Calculated properties

r²SCAN gives cubic NbN in Fm-3m (compressed along the [111] axis, cell otherwise free to relax) (remark: in r2SCAN the structure is unstable, or nearly so, even before it's strained) a dilatation ΔV/V0 at an applied compressive strain of 12% of -3.2 %, a dilatation ΔV/V0 at an applied compressive strain of 14% of -3.5 %, a dilatation ΔV/V0 at an applied compressive strain of 16% of -3.7 %, a dilatation ΔV/V0 at an applied compressive strain of 17.3% of -3.9 %, a dilatation ΔV/V0 at an applied compressive strain of 18% of -4.0 % and a dilatation ΔV/V0 at an applied compressive strain of 19% of -4.1 %.

r²SCAN predicts that cubic VC in Fm-3m ([100] tensile deformation with full transverse and shear relaxation) (remark: past the first instability in r2SCAN) has a ΔV/V0 at 5% tensile strain of 3.2 %, a ΔV/V0 at 7.5% tensile strain of 4.9 %, a ΔV/V0 at 10% tensile strain of 6.7 %, a ΔV/V0 at 12.5% tensile strain of 8.4 %, a ΔV/V0 at 15% tensile strain of 10.2 % and a ΔV/V0 at 17.5% tensile strain of 12.0 %.

r²SCAN gives cubic Ru in Fm-3m ([211] tensile deformation with full transverse and shear relaxation) (remark: past the first instability in r2SCAN) a ΔV/V0 at 20% tensile strain of 10.8 %, a ΔV/V0 at 21.2% tensile strain of 11.3 % and a ΔV/V0 at 22.5% tensile strain of 11.4 %.

r²SCAN predicts that an ordered alloy with Al substituting for 1 of 16 Cu atoms in Cu in Fm-3m (neutral Cu15Al cell with Im-3m symmetry, [110] tension, lateral contraction and shears free to relax) has a ΔV/V0 at 8.1% tensile strain of 1.4 %, a ΔV/V0 at 8.8% tensile strain of 1.4 % and a ΔV/V0 at 10% tensile strain of 1.2 %.